Computed values

La₃Ge₂Si₄ in C2/m / DFT (r2SCAN) / number of electrons in occupied 4p states per Ge atom: 2.7 / mean energy of the filled germanium 4p states measured from the Fermi level: -3.58 eV / number of electrons in occupied 3p states per Si atom: 2.7 / mean energy of the filled silicon 3p states measured from the Fermi level: -3.69 eV